matlockite-type BaClF; r2SCAN shifted to the HSE06 gap; onset of direct absorption at 1 per μm: 7.57 eV; computed onset above band gap: 0.73 eV; onset of direct absorption at 10 per μm: 8.16 eV; direct absorption at 589 nm: 0.00 per μm; efficiency of an ideal solar cell 0.5 μm thick by direct absorption: 0.0 %
NaCoZnH6 (space group P312); r2SCAN shifted to the HSE06 gap; onset of direct absorption at 1 per μm: 4.11 eV; computed onset above band gap: 1.12 eV; onset of direct absorption at 10 per μm: 5.84 eV; direct absorption at 589 nm: 0.00 per μm; efficiency of an ideal solar cell 0.5 μm thick by direct absorption: 0.0 %